First-principles data

r2SCAN meta-GGA predicts that CuAsSe in P3̄m1 has a formation energy from the elements of -0.1 eV atom⁻¹.
r2SCAN meta-GGA predicts that CuGe₂P₃ in Imm2 has a formation energy from the elements of -0.1 eV atom⁻¹.
PET-OMAD-S (machine-learned potential) predicts that RbKAuSb in P2₁/m has a formation energy from the elements of -0.5 eV atom⁻¹.
r²SCAN+D3(BJ)-ATM gives Zn₆TaV₃O₁₆ in Cm a formation energy from the elements of -2.2 eV atom⁻¹.